Crystal & Symmetry & Case & Method & Calculated band gap [eV] \\
\hline
Zn$_{3}$STe$_{2}$ & P6$_{3}$mc & - & r2SCAN+SOC & 0.57 \\
Pd5CdP & P4/mmm & on the lattice of Pd5GaP & DFT-PBEsol & 0.00 \\
CsNO$_{2}$ & Imm2 & - & DFT-HSE06 & 4.44 \\
W$_{3}$Mo & Cmcm & - & DFT-HSE06 & 0.00 \\